First-principles data

With r2SCAN+rVV10, we obtain for orthorhombic ZrIBr [Pnma, orthorhombic] a mean atomic volume of 29.4 Å^3/atom.
With DFT (r2SCAN), we obtain for monoclinic CaEuN$_{2}$ [C2/m, monoclinic] a magnetization M of 0.00 μB per atom.
Calculations on CsTaBr6 [F-43m] with r2SCAN+rVV10 yield a mean atomic volume of 37.0 Å^3/atom.
Calculations on tetragonal rhodium vanadate (RhVO$_{4}$) [I4$_{1}$md, tetragonal] with DFT (r2SCAN) yield a density of 5.96 g/cm3, an energy relative to the most stable decomposition products of 18 meV per atom and an E$_{coh}$ of 5.41 eV atom⁻¹.
Calculations on orthorhombic Sc$_{2}$Ti$_{2}$IrB$_{5}$ [Cmcm, orthorhombic] with DFT (r2SCAN) (remark: the magnetic order is undecided) yield a magnetization M of 0.06 μB per atom.
Calculations on cubic ZrFe$_{4}$Co [F-43m, cubic] with DFT (r2SCAN) yield a mean atomic volume of 13.4 Å^3/atom.
Calculations on tetragonal ordered Mg$_{0.75}$Zn$_{0.25}$Se [I-42m, tetragonal] with HSEsol yield a calculated minimum direct band gap of 3.23 eV, a density of 3.78 g/cm3 and an energy relative to the most stable decomposition products of 32 meV per atom.
With hybrid DFT (HSE06), we obtain for tetragonal LiLuOS [P4/nmm, tetragonal] a calculated band gap of 3.93 eV.